Calculated properties

DFT (r2SCAN) gives Zn2Ba in Imma a magnitude of C_Q(Zn) of 7.02 MHz and a highest nuclear quadrupole resonance frequency of zinc of 1.97 MHz. r²SCAN + SOC gives ordered Rb0.5K0.5AuF4 in I-4 a valence-band spin splitting Δ_v of 240 meV and a conduction-band spin splitting of 0.00 meV. DFT (r2SCAN) gives In5Pd3Ca in Cmcm a reflectivity at 450 nm of 54 %, a reflectivity at 550 nm of 59 %, a reflectivity at 633 nm of 62 % and a reflectivity at 650 nm of 63 %. DFT (r2SCAN) gives TiCoPt6 in P4/mmm an average net Bader charge per Ti atom of 1.70 e, an average net Bader charge per Co atom of 0.78 e and an average net Bader charge per Pt atom of -0.41 e. r²SCAN+rVV10 gives francisite (BiCu3O8Se2Cl) a K/G of 2.37, a speed of sound (longitudinal) of 4.32 km/s, a transverse acoustic velocity of 2.25 km/s, a mean sound velocity v_m of 2.51 km/s, a characteristic Debye temperature Θ of 307 K and a lower limit of lattice thermal conductivity of 0.82 W m-1 K-1. DFT (r2SCAN) gives TiNi12 in I4/mmm an average net Bader charge per Ti atom of 1.60 e and an average net Bader charge per Ni atom of -0.13 e. DFT (r2SCAN) predicts that AgNa2P2O7 in C2/c has a formation energy from the elements of -2.1 eV per atom. r²SCAN+U shifted to the HSE06 gap gives RhFe2Li3O6 in C2/m a long-wavelength refractive index of 2.24, an electronic dielectric constant of 5.02, an index of refraction at 589 nm of 2.38, a Δn (long-wavelength limit) of 0.275, a birefringence Δn at 589 nm of 0.383 and a V_d of 9.2. r²SCAN+rVV10 gives Pa3CeSe8 in R-3m a D(E_F) with spin-orbit interaction of 0.74 per eV per atom. Experiment gives SnCa2O4 (Pbam) a band gap of 5.05 eV. DFT (r2SCAN) predicts that SnCa2O4 in Pccn has a calculated smallest same-k valence-to-conduction gap with SOC of 3.89 eV. r²SCAN+rVV10 gives GdBaCl5 in C2/c an onset of opposite-spin states below the top of the valence band of 0.06 eV and a conduction band edge splitting ΔE_c between spin channels of 0.87 eV. DFT (r2SCAN) predicts that YLiGe2O6 in C2/c has a hole effective mass along a direction 18° from [10−1] of 2.5 m_e, a m_h* along b of 4.0 m_e and a hole effective mass along a direction 15° from [101] of 12 m_e. DFT (r2SCAN) gives SnMgO3 in I4/mcm an energy separation ΔE to the next valence band of 0.00 eV. DFT (r2SCAN) gives SnAu2AgBa in I-4m2 a volume-normalised absorption cross-section of a small spherical particle in water over 400–700 nm of 27 μm²/μm³ and a volume-normalised absorption cross-section of a small spherical particle in water over 700–1350 nm of 6.1 μm²/μm³. DFT (r2SCAN) gives La2Ni4Sn3Ge in P-4m2 a width of the hyperbolic region of 0.00 eV and an average imaginary part of the interband relative permittivity (800–2500 nm) of 26. r²SCAN+rVV10 predicts that U2TlSe6 in Immm has a maximum sphere-projected spin moment of 1.96 μB. DFT (r2SCAN) gives the 119Sn Mössbauer spectrum of Sn4RuNiCa2 in Amm2 a mean IS (vs. CaSnO3 or SnO2) of 1.87 mm/s. DFT (r2SCAN) predicts that Ir5Mn2SiB2 in P4/mbm has an avg. Bader vol. (Mn) of 9.9 Å^3, an avg. Bader vol. (Ir) of 16.9 Å^3, an avg. Bader vol. (Si) of 8.5 Å^3 and an avg. Bader vol. (B) of 6.1 Å^3. r²SCAN + SOC predicts that BiOF in Pnma has a valence-band spin splitting Δ_v of 0.00 meV, a VB spin-splitting coefficient α of 0.00 eV Å, a conduction-band spin splitting of 0.00 meV and a CB spin-splitting coefficient α of 0.00 eV Å. r²SCAN+rVV10 shifted to the HSE06 gap predicts that MgSb2F12 in P-1 has a photon energy at which the direct absorption coefficient reaches 1 μm⁻¹ of 7.16 eV, a calculated onset–gap separation (E_onset − E_gap) of 0.12 eV, a photon energy at which the direct absorption coefficient reaches 10 μm⁻¹ of 7.78 eV, a direct optical absorption coefficient α at λ = 589 nm of 0.00 per μm and a theoretical maximum power conversion efficiency of a 0.5 μm thick solar cell from direct absorption of 0.0 %. DFT (r2SCAN) gives ZnPt6Ru in P4/mmm an average imaginary part of the interband relative permittivity (800–2500 nm) of 56. r²SCAN+rVV10 predicts that CeRbTe4 in P4/nbm has an absolute local spin moment on Ce including SOC of 0.97 μB. hybrid DFT (HSE06) predicts that Sn3Rb2Br8 in C2/m has a calculated minimum vertical gap between the valence and conduction bands of 3.38 eV, a calculated fundamental gap including spin–orbit effects of 3.21 eV and a calculated smallest same-k valence-to-conduction gap with SOC of 3.32 eV. DFT (r2SCAN) gives IrRuY2 in P4/mmm an unscreened plasma frequency of 5.81 eV, a v_F,rms of 7.53 ×10⁵ m/s, a ρλ of 11.5 ×10⁻¹⁶ Ω m², a ħω_p,min of 5.79 eV, a maximum plasma energy ħω_p of 5.84 eV and a resistivity scaling figure of merit ρλ for the best axis of 11.4 ×10⁻¹⁶ Ω m².